Calculated properties

Cu in place of Si at the Σ = 5 (210) symmetric tilt grain boundary (tilt axis [001]) in fluorite NiSi2, Si substitutional site, 2.4 Å off the boundary plane, 1 solute/1.30 nm² | DFT-r2SCAN (remark: not checked against measurements) | bulk-to-segregation-site energy difference for the solute, substitutional in bulk NiSi2 as reference (negative = exothermic segregation): 0.07 eV
substitutional P at a Si site of the coincidence interface joining Si-terminated NiSi2(111) to N-terminated TiN(111), one impurity atom per 0.88 nm², near-coincidence match of 7:12 surface cells, in-plane rotation 10.9°, misfit accommodated by straining TiN -2.8% and -2.8% | RPBE (remark: not checked against measurements; an idealized interface, with no sites tried inside the TiN) | energy change on moving the solute from a substitutional site in bulk NiSi2 to the most stable segregation site: -0.63 eV